| Crystal | Space group | Theory | Remark | Minimum wavelength for anomalous GVD in a waveguide [nm] |
|---|---|---|---|---|
| orthorhombic K2NaGaSb2 | #72 | MPB, on r2SCAN+rVV10 with the gap of HSE06 | the shortest wavelength that was tried | 1262 |